First-principles data

r2SCAN meta-GGA predicts that the (001) surface of V2NbTa2C5 (space group Immm) (23.0 Å film) has a work function of 4.08 eV.
DFT (PBEsol) predicts that a (001) slab of C49 ZrSi2 (9.1 Å slab) (remark: doubtful) has a DOS within ~0.2 eV of EF of 0.325 states/eV per atom.
DFT (PBE) predicts that Ta incorporated on the Sn sublattice in TiSnBa2O6 (space group Fm-3m, #225) (substitution level 1/4) has a theoretical occupied-unoccupied gap of 0.000 eV.
r2SCAN meta-GGA predicts that N incorporated on the O sublattice (next to 2 Ge and 1 Si) in GeSiO4 (space group Cmmm, #65) (substitution level 1/16) has a substitutional energy of 4.42 eV.
r2SCAN meta-GGA gives the (010) surface of SnSi2N4 (space group P21/m) (6.1 Å film) a γ_surf of 2.11 J/m2.
revPBE predicts that a (10-11) slab of 3R-CaSi2 (19.4 Å slab) has a γ_surf of 0.88 J/m2.
SCAN gives a neutral Sr vacancy in SrPt2 (space group Fd-3m) (24-atom cell) a DOS within ~0.4 eV of EF of 0.491 states/eV per atom.
MEAM (force field) gives the (111) surface of Fe (space group Fm-3m) (9.8 Å film) a γ_surf of 2.06 J/m2. As measured, Fe (phase not stated) has a mean surface energy of 2.08 J/m² (at the melting point).